First-principles data

According to rev-vdW-DF2, the reaction Rh(C2H4)2(acac)* → Rh(C2H4)(acac)* + C2H4* on Rh(211) precovered with 11.2 H per nm² (1.78 nm² cell, acac: acetylacetonate) (remark: DFT didn't follow the whole path) has a Rh-C separation at the saddle point for the dissociating bond of 2.13 Å, an imaginary frequency of the transition state (magnitude, rigid slab) of 112 cm⁻¹, a total net Bader charge of the adsorbed species in the TS geometry of -0.05 e and a ΔZPE‡ (forward) of -0.04 eV.